First-principles data

According to r²SCAN ΔSCF on r²SCAN+rVV10 geometries, a surface Hf atom (bonded to 6 O, and to O of the adsorbate; 1.6 Å below the adsorbate-free surface's top heavy atom) beside intact adsorbed SiMe3(OEt) on OH-terminated m-HfO2(-111) (terminal OH: 2.3 nm⁻², bridging OH: 2.3 nm⁻²) (at a coverage of 0.76/nm²) (remark: its lab check passed, but had no case like this; less sure for a transition metal in a compound) has a Hf 4f7/2 BE shift from the substrate signal of 0.32 eV, a ΔBE_initial(Hf 4f7/2) vs. substrate peak of 0.24 eV and a Hf 4f7/2 XPS shift due to final-state effects, measured from the substrate's own peak of 0.08 eV.